First-principles data

| Compound | Space group | Functional | Result |
|---|---|---|---|
| Pt2CuAl | Fm-3m | DFT (LDA) | DOS within ~0.2 eV of EF 0.458 states/eV per atom; mean carrier speed at the Fermi energy 6.205 10⁵ m/s; energy difference ΔE with respect to the I4/mmm phase 57.36 meV atom⁻¹ |
| CaZnO2 | Cmcm | rigid-ion Morse (force field) | frequency of the lowest Γ-point optical mode (negative values denote imaginary frequencies) -73.05 cm⁻¹ |